{"formula": "Co(CO)3(NO)* → Co(CO)2(NO)* + CO* step on a mixed Co/Si-terminated CoSi(100) slab carrying 5.1 co-adsorbed CH3 per nm²", "case": "surface cell area 1.17 nm²", "xc": "rev-vdW-DF2", "remark": "the barrier may be too high, as the path starts above the reactants' lowest state; the layer rearranges into a higher form than its reference, and a lower one may exist", "Co-C separation at the saddle point for the dissociating bond [Å]": 2.23, "absolute value of the transition-state imaginary frequency, frozen slab [cm⁻¹]": 85, "net Bader charge on the adsorbate in the activated complex [e]": -1.81, "zero-point vibrational energy correction to the forward reaction barrier [eV]": -0.03}
{"formula": "Co(CO)3(NO)* → Co(CO)2(NO)* + CO* on I-precovered, Si-terminated CoSi2(111) (5.4 I/nm²)", "case": "surface cell area 1.12 nm²", "xc": "rev-vdW-DF2", "remark": "DFT didn't follow the whole path", "Co-C separation at the saddle point for the dissociating bond [Å]": 2.06, "absolute value of the transition-state imaginary frequency, frozen slab [cm⁻¹]": 78, "net Bader charge on the adsorbate in the activated complex [e]": -1.95, "zero-point vibrational energy correction to the forward reaction barrier [eV]": -0.07}